Simulation summary

hexagonal In3Cu2PtLa3 [P-62m, No. 189] / r²SCAN / interband ε2 at 0.5 eV: 63 / interband ε2 at 0.75 eV: 36 / interband ε2 at 1 eV: 33 / interband ε2 at 1.25 eV: 23 / interband ε2 at 1.5 eV: 23 / interband ε2 at 2 eV: 22
KAu4In2 [I4/mcm] / r²SCAN / interband ε2 at 0.5 eV: 98 / interband ε2 at 0.75 eV: 37 / interband ε2 at 1 eV: 25 / interband ε2 at 1.25 eV: 15 / interband ε2 at 1.5 eV: 12 / interband ε2 at 2 eV: 13
CuPd4Se8 [F-43m] / r²SCAN / interband ε2 at 0.5 eV: 5.6 / interband ε2 at 0.75 eV: 8.2 / interband ε2 at 1 eV: 21 / interband ε2 at 1.25 eV: 22 / interband ε2 at 1.5 eV: 25 / interband ε2 at 2 eV: 22
orthorhombic YSr3Te4 [Cmmm, No. 65] / r2SCAN+rVV10 / interband ε2 at 3 eV: 1.5 / interband ε2 at 5 eV: 7.6